Simulation summary

A Sn atom (in C2H7OSn; bonded to O and 2 C, and to O of the surface) of the adsorbed product of the step O-SnMe3* + H2O → O-SnMe2(OH)* + CH4 (earlier: SnMe4 binds at O-H and loses Me as CH4) on amorphous InGaZnO$_4$ surface with OH at an areal density of 6.9 nm⁻² (θ = 0.86 nm⁻²) was studied in HSE06 ΔSCF on r2SCAN+rVV10 geometries (remark: its lab check passed, but had no case like this; one small patch, and a learned potential made the glass; the surface is metastable, as it has a lower form; its calibration, in a metal, may not carry over; the product may have lower forms), where its Sn 3d5/2 core ionization energy (relative to the vacuum level of the surface with no adsorbate, calibrated using one experimental peak) equals 491.93 eV.